| compound | space group | system | functional | result | observed |
|---|---|---|---|---|---|
| ordered Mg0.2Zn0.8O | Cmc21 | - | an optimally tuned hybrid (PBE-based) | tuned short-range exact-exchange admixture 31.7 %; mean-square spread of the Wannier orbital chosen for optimal tuning 0.89 Å² | - |
| patronite VS4 | C2/c | - | r²SCAN+rVV10 | bulk elastic modulus 22 GPa | - |
| GaHg2AgSe2S2 | Cm | - | r²SCAN+rVV10 | magnetic moment 0.00 μB/atom | - |
| Ga2Mg2TeS4 | P-3m1 | - | r²SCAN+rVV10 | shear modulus 22 GPa; elastic modulus 57 GPa | - |
| Zn2Au4Ag5 | P2/m | - | r2SCAN meta-GGA | ρ_calc 12.85 g/cm³; decomposition energy (negative if stable) 30 meV/atom; cohesive energy (E_coh) 2.91 eV/atom; total DOS at the Fermi energy 0.26 per eV per atom | - |
| TiHf2O6 | P42/mnm | compare: mixture | LDA against the same mixture relaxed again | E(compound) − E(competing-phase mixture) in DFT-LDA 73 meV/atom | - |
| HfBaN2 | P4/nmm | - | r2SCAN meta-GGA | magnetic moment 0.00 μB/atom | - |
| MoHfN2 | Pnma | - | r2SCAN meta-GGA | mean atomic volume 10.8 Å3/atom | - |
| Hg6Si2O7 | C2/m | - | r2SCAN meta-GGA | ρ_calc 8.90 g/cm³; decomposition energy (negative if stable) -37 meV/atom; cohesive energy (E_coh) 3.54 eV/atom | density = 9.11 g/cm³ (edgarbaileyite, calculated from cell data, X-ray cell) |
| Al2Mn3Ge | C2/m | - | r2SCAN meta-GGA | shear modulus 78 GPa; elastic modulus 188 GPa | - |
| Ga2Fe5Mn5 | C2/m | - | r2SCAN meta-GGA | site magnetic moment (max.) 3.80 Bohr magnetons; saturation magnetisation μ_0M_s 1.66 T; unsigned degree of spin polarisation at EF 42 %; E(lowest non-FM order) − E(FM) -32 meV per magnetic atom | - |
| Mn7GeN2 | P4/mmm | - | r2SCAN meta-GGA | magnetic moment 0.26 μB/atom | - |